DFT results

Task: estimate the DFT-r2SCAN result for chalcopyrite ZnGeSb2.
Answer: elastic constant C44 41.04 GPa, VRH Poisson's ratio 0.248, polycrystalline longitudinal sound velocity 4.144 km/s, aggregate shear-wave velocity VS 2.399 km/s and elastic Debye temperature θD 259.6 K

Q: What does DFT-PBEsol give for Hg3ZnSe2Te2 (R3m)?
A: The elastic constant C44 is 13.59 GPa, the VRH Poisson's ratio is 0.360, the polycrystalline longitudinal sound velocity is 2.970 km/s, the aggregate shear-wave velocity VS is 1.387 km/s and the elastic Debye temperature θD is 149.7 K.

Q: What does PET-OMAD-S (machine-learned potential) give for BaPd2GeAs (I4/mmm)?
A: The elastic constant C44 is 44.70 GPa, the VRH Poisson's ratio is 0.326, the polycrystalline longitudinal sound velocity is 4.068 km/s, the aggregate shear-wave velocity VS is 2.067 km/s and the elastic Debye temperature θD is 252.5 K.

Task: estimate the PET-OMat-S (machine-learned potential) result for Ca5ZnIn4 (P4/mmm) (remark: doubtful: it relaxed to a cell whose proportions differ from the given one's by over 8%).
Answer: elastic constant C44 34.59 GPa, VRH Poisson's ratio 0.268, polycrystalline longitudinal sound velocity 3.614 km/s, aggregate shear-wave velocity VS 2.035 km/s and elastic Debye temperature θD 222.1 K

Task: estimate the MACE-MPA-0 (machine-learned potential) result for CaSn2Te3 (P-3m1).
Answer: elastic constant C44 31.66 GPa, VRH Poisson's ratio 0.263, polycrystalline longitudinal sound velocity 3.454 km/s, aggregate shear-wave velocity VS 1.960 km/s and elastic Debye temperature θD 201.7 K

Q: What does SevenNet-l3i5 (machine-learned potential) give for HfNb4N5 (I4/m)?
A: The elastic constant C44 is 79.51 GPa, the VRH Poisson's ratio is 0.353, the polycrystalline longitudinal sound velocity is 6.678 km/s, the aggregate shear-wave velocity VS is 3.182 km/s and the elastic Debye temperature θD is 476.1 K.

Q: What does PET-OMAD-S (machine-learned potential) give for La2ScAg (P4mm)?
A: The elastic constant C44 is 6.93 GPa, the VRH Poisson's ratio is 0.385, the polycrystalline longitudinal sound velocity is 2.809 km/s, the aggregate shear-wave velocity VS is 1.213 km/s and the elastic Debye temperature θD is 136.0 K.

Task: estimate the DFT-HSE06 result for LiAgGa2S4 (I-4).
Answer: elastic constant C44 33.75 GPa, VRH Poisson's ratio 0.310, polycrystalline longitudinal sound velocity 4.783 km/s, aggregate shear-wave velocity VS 2.510 km/s and elastic Debye temperature θD 303.3 K

Q: What does PET-OMat-S (machine-learned potential) give for MgCuAs (P6_3mc)?
A: The elastic constant C44 is 32.31 GPa, the VRH Poisson's ratio is 0.382, the polycrystalline longitudinal sound velocity is 4.591 km/s, the aggregate shear-wave velocity VS is 2.008 km/s and the elastic Debye temperature θD is 263.7 K.

Q: What does PET-OMat-S (machine-learned potential) give for Ca9In4 (I4/m)?
A: The elastic constant C44 is 16.31 GPa, the VRH Poisson's ratio is 0.333, the polycrystalline longitudinal sound velocity is 3.518 km/s, the aggregate shear-wave velocity VS is 1.761 km/s and the elastic Debye temperature θD is 182.7 K.

Task: estimate the CHGNet 0.3.0 (machine-learned potential) result for Na3MoO3F3 (R3).
Answer: elastic constant C44 17.23 GPa, VRH Poisson's ratio 0.312, polycrystalline longitudinal sound velocity 4.294 km/s, aggregate shear-wave velocity VS 2.245 km/s and elastic Debye temperature θD 310.5 K

Q: What does SevenNet-0 (machine-learned potential) give for Au4InSb3O8 (R-3m)?
A: The elastic constant C44 is 3.80 GPa, the largest normal-mode wavenumber at the simulation cell's Brillouin-zone center is 541.3 1/cm and the VRH Poisson's ratio is 0.423.

Task: estimate the PET-OMat-S (machine-learned potential) result for CdZnTe2 (I-42d).
Answer: elastic constant C44 23.72 GPa, VRH Poisson's ratio 0.301, polycrystalline longitudinal sound velocity 3.340 km/s, aggregate shear-wave velocity VS 1.782 km/s and elastic Debye temperature θD 185.2 K

Task: estimate the PET-MAD-S 1.6 (machine-learned potential) result for BaIn4Bi2 (P4_2/mnm).
Answer: elastic constant C44 1.91 GPa, VRH Poisson's ratio 0.435, polycrystalline longitudinal sound velocity 2.188 km/s, aggregate shear-wave velocity VS 0.741 km/s and elastic Debye temperature θD 79.00 K

Q: What does DFT-PBEsol give for magnesium scandium selenide (P-42m)?
A: The elastic constant C44 is 12.33 GPa, the VRH Poisson's ratio is 0.350, the polycrystalline longitudinal sound velocity is 3.259 km/s, the aggregate shear-wave velocity VS is 1.563 km/s and the elastic Debye temperature θD is 171.7 K.

Q: What does MACE-MPA-0 (machine-learned potential) give for Cr2Ti3Hf2N7 (R3m)?
A: The elastic constant C44 is 129.7 GPa and the VRH Poisson's ratio is 0.286.